Calculated properties

GeSi7 (I213) | r²SCAN+rVV10 | net spin moment 0.00 Bohr magnetons per atom
Pt6SnBi (I4mm) | r²SCAN | G-modulus 38 GPa | Young's modulus 105 GPa
As2S3 (arsenious sulfide) (P63cm), (10-10) slab | r²SCAN+rVV10 | surface energy 0.34 J m⁻²
Ca5Ta4O15 (P321), (0001) slab | r²SCAN | surface energy 0.82 J m⁻²
Rb3AlO3 (P-1) | r²SCAN | theoretical density 3.81 g/cc | decomposition energy (negative if stable) 10 meV atom⁻¹ | cohesive energy per atom 4.15 eV atom⁻¹
CuHgZnAlTe4 (I-4) | r²SCAN+rVV10 | bulk elastic modulus 53 GPa
Mg4CdO5 (C2/m) | HSE06 with spin-orbit coupling where it matters, over all directions | conduction-band effective mass 0.35 m_0
MoAs2S (P-1) | HSE06+D3 | net spin moment 0.00 Bohr magnetons per atom